When an ordered alloy with Ge on 1 of 8 Al sites in AlN in P63mc (wurtzite structure, neutral Al7GeN8 cell of symmetry P3m1, in tension along [0001], other stresses relaxed) is calculated with r²SCAN (remark: run without spin, though a magnetic state lies lower at the highest stress), the [2-1-10] lateral strain at a longitudinal tensile strain of 1% is -0.3 %, the [2-1-10] lateral strain at a longitudinal tensile strain of 2.5% is -0.6 %, the [2-1-10] lateral strain at a longitudinal tensile strain of 5% is -1.1 %, the [2-1-10] lateral strain at a longitudinal tensile strain of 7.5% is -1.4 %, the [2-1-10] lateral strain at a longitudinal tensile strain of 10% is -1.6 % and the [2-1-10] lateral strain at a longitudinal tensile strain of 12.5% is -1.8 %.